Simulation summary

* GeNSr₂Zn (P2₁/m): r2SCAN+D3(BJ)-ATM D(E) averaged from about 0.2 eV below to about 0.2 eV above E_F 0.519 states/eV per atom
* As₂STi₅ (100) (Pbam), 10.2 Å thick film: r2SCAN+rVV10 D(E) averaged from about 0.2 eV below to about 0.2 eV above E_F 0.883 states/eV per atom
* PdSe₄Sn (P2/m): DFT (LDA) D(E) averaged from about 0.2 eV below to about 0.2 eV above E_F 0.175 states/eV per atom
* ordered TaW₀.₅Mo₁.₅N₂ (P4mm): hybrid DFT (HSE06) D(E) averaged from about 0.2 eV below to about 0.2 eV above E_F 0.235 states/eV per atom
* CaCuY₂ (110) (P4/mmm), 12.4 Å thick film: DFT (PBEsol) D(E) averaged from about 0.2 eV below to about 0.2 eV above E_F 1.146 states/eV per atom
* Ca₂Ni₂Zn (Immm): r2SCAN-L D(E) averaged from about 0.2 eV below to about 0.2 eV above E_F 0.524 states/eV per atom
* CaRuY₂, slab cut parallel to the (110) plane, ca. 10 Å thick, in the ordered crystal's own setting, outermost Ca sites occupied by Sr: vdW-DF3-opt1 D(E) averaged from about 0.2 eV below to about 0.2 eV above E_F 1.004 states/eV per atom
* Ge₂MgPdSr (100) (I-4m2), 8.6 Å thick film: HSE12s (remark: doubtful) D(E) averaged from about 0.2 eV below to about 0.2 eV above E_F 0.394 states/eV per atom
* Nb₄S₂Se₂Ta (001) (C2/m), 6.9 Å thick film: DFT (r2SCAN) D(E) averaged from about 0.2 eV below to about 0.2 eV above E_F 0.685 states/eV per atom
* AlIr₂Zn (110) (Fm-3m), 10.6 Å thick film: HISS+SOC (remark: doubtful) D(E) averaged from about 0.2 eV below to about 0.2 eV above E_F 0.281 states/eV per atom
* TiCo (Cmcm), (001) surface, 6.0 Å film: r2SCAN+rVV10 D(E) averaged from about 0.2 eV below to about 0.2 eV above E_F 0.870 states/eV per atom
* AlAs₂Hf₆ (10-10) (P-62m), 12.5 Å thick film: DFT (r2SCAN) D(E) averaged from about 0.2 eV below to about 0.2 eV above E_F 0.801 states/eV per atom
* Hf2CuZn6 (P-3m1), (10-10) surface, 9.2 Å film: DFT (PBEsol) D(E) averaged from about 0.2 eV below to about 0.2 eV above E_F 0.619 states/eV per atom
* Au₈InSn₂ (001) (C2/m), 12.9 Å thick film: hybrid DFT (HSE06) D(E) averaged from about 0.2 eV below to about 0.2 eV above E_F 0.241 states/eV per atom
* V3W3N4 (P4mm): DFT (r2SCAN) D(E) averaged from about 0.2 eV below to about 0.2 eV above E_F 0.435 states/eV per atom
* Ba₂Ga₆PdPt (R-3m): DFT (PBEsol) D(E) averaged from about 0.2 eV below to about 0.2 eV above E_F 0.267 states/eV per atom, modulus of rigidity (Hill average) 37.86 GPa, Young's modulus (Voigt–Reuss–Hill average) 97.10 GPa, C11 130.8 GPa, C12 49.89 GPa, C13 42.98 GPa